When C on O's site in rutile SnO2 in P42/mnm is calculated with r2SCAN with HSE06 band edges (remark: an unsure finite-size correction; the host's gap may be too narrow; the carriers probably lie mostly on the host's atoms), the transition level above valence band (+6/+4) is 1.00 eV and the transition level below conduction band (+6/+4) is 1.85 eV. We ran PBEsol on r2SCAN geometries on an added Ru atom in a-SiOCN (11% H) (ensemble mean over amorphous models, lowest-energy site in each) (remark: not checked against measurements; the glass is a bond-switching model; an electronic state is unsure; this method may prefer other sites; inside a band) and found that its transition level above valence band (+3/+2) is -0.69 eV. When a Zn_i center in monoclinic Ga2O3 is calculated with HSE06 + a hydrogenic model with r2SCAN's band mass (remark: a lower state may be missing; the host's gap may be too narrow; this method missed its lab check), the transition level above valence band (+2/+1) is 4.10 eV, the transition level below conduction band (+2/+1) is 0.12 eV, the transition level above valence band (+1/0) is 4.19 eV and the transition level below conduction band (+1/0) is 0.03 eV. We ran hybrid DFT (HSE06) on a Ta_Be center in wurtzite BeO in P63mc, #186 (remark: spin-orbit coupling matters here, and is left out; less sure for a partly filled d or f shell; the host's gap may be too narrow) and found that its transition level above valence band (+3/+2) is 3.24 eV, its transition level below conduction band (+3/+2) is 6.32 eV, its transition level above valence band (+2/+1) is 4.36 eV, its transition level below conduction band (+2/+1) is 5.20 eV, its transition level above valence band (+1/0) is 6.70 eV and its transition level below conduction band (+1/0) is 2.86 eV. When Nb on Mo's site beside O on S's site in free-standing monolayer 2H-MoS2 is calculated with rev-vdW-DF2 (remark: such values missed their lab check), the transition level above valence band (+1/0) is -0.25 eV, the transition level below conduction band (+1/0) is 1.98 eV, the transition level relative to the vacuum level (+1/0) is -6.42 eV, the transition level above valence band (0/-1) is 0.59 eV, the transition level below conduction band (0/-1) is 1.14 eV and the transition level relative to the vacuum level (0/-1) is -5.57 eV. When a Ti_Hf center in polar orthorhombic HfO2 in Pca21, #29 (spin magnetic moments of 1 and 0 μB in charge states +1 and 0, respectively) is calculated with DD-r2SCAN (remark: the same atoms are lower as another defect; the host itself traps this carrier about as well), the transition level above valence band (+1/0) is 0.92 eV and the transition level below conduction band (+1/0) is 5.95 eV. We ran DD-r2SCAN on a nearest-neighbor Hf_Si–Vac_O pair in α-quartz SiO2 in P3221, #154 (spin magnetic moments of 1 and 0 μB in charge states +1 and 0, respectively) (remark: one charge is never the lowest (negative U)) and found that its transition level above valence band (+1/0) is 4.28 eV and its transition level below conduction band (+1/0) is 6.30 eV. We ran r2SCAN+rVV10+SOC on N_Te + V_Te (same atomic plane) in a free-standing 2H-MoTe2 ML (remark: such values missed their lab check) and found that its transition level above valence band (-1/-2) is 1.52 eV, its transition level below conduction band (-1/-2) is -0.48 eV and its transition level relative to the vacuum level (-1/-2) is -3.43 eV. We ran DD-PBE0 on r2SCAN geometries on amorphous GeS2 with one added Cu atom (ensemble mean over amorphous models, lowest-energy site in each) (remark: not checked against measurements; a learned potential made the glass; the guest binds to a flaw of the glass in some cells; a charge between them is left out, as it didn't stay on the guest) and found that its transition level above valence band (+1/-1) is 1.26 eV. We ran hybrid DFT (HSE06) on the nitrogen-on-oxygen substitutional defect in InGaZnO4 (amorphous) (O site with Ga–O = 1.82 Å, Zn–O = 2.01 Å and In–O = 2.11 Å before defect formation) (remark: a learned potential made the glass; not checked against measurements, and a related check on crystals missed; one site in one model) and found that its transition level above valence band (+1/-1) is 1.39 eV. When a nearest-neighbor Mn_Ga–Vac_Ga pair in GaN (gallium nitride) (spin magnetic moments of 2 and 3 μB in charge states -1 and -2, respectively) is calculated with HISS (remark: the spin is unsure; may be a broken-symmetry spin state; this method missed its lab check), the transition level above valence band (-1/-2) is 2.26 eV and the transition level below conduction band (-1/-2) is 1.80 eV. We ran PBEsol on r2SCAN geometries on an extra Cu atom in amorphous Si4O5N2 (mean over cells' lowest sites) (remark: not checked against measurements; a learned potential made the glass; inside a band) and found that its transition level above valence band (+2/+1) is -0.64 eV. When a W_La center in hexagonal La2O3 in P-3m1, #164 is calculated with G₀W₀@r2SCAN + r2SCAN relaxation energies (remark: spin-orbit coupling matters here, and is left out; less sure for a partly filled d or f shell; r2SCAN misplaces the host's 4f levels; the host's gap may be too narrow; not converged with the cell's size; not checked against measurements), the transition level above valence band (+3/+2) is 3.33 eV and the transition level above valence band (+2/0) is 3.70 eV. We ran DFT (r2SCAN) on a P_N center in β-Si3N4 (3-coordinate N site, mean N–Si bond length 1.73 Å, spin-only moments 1 μB (charge +1) and 0 μB (charge 0), charge 0 in a higher-lying local minimum) (remark: one charge is never the lowest (negative U); this method missed its lab check) and found that its transition level above valence band (+1/0) is 1.46 eV and its transition level below conduction band (+1/0) is 3.53 eV. When a Co_i center in BN in F-43m, #216 is calculated with G₀W₀@r2SCAN + r2SCAN relaxation energies (remark: a lower state may be missing; less sure for a partly filled d or f shell; an unsure finite-size correction; the host's gap may be too narrow; not converged with the cell's size; not checked against measurements), the transition level above valence band (+3/+2) is 0.55 eV. We ran HSE06 + a hydrogenic model with r2SCAN's band mass on interstitial Cu in 1T-HfS2 in P-3m1 (remark: a lower state may be missing; less sure for a partly filled d or f shell; this method missed its lab check) and found that its transition level above valence band (+1/0) is 1.81 eV and its transition level below conduction band (+1/0) is 0.02 eV.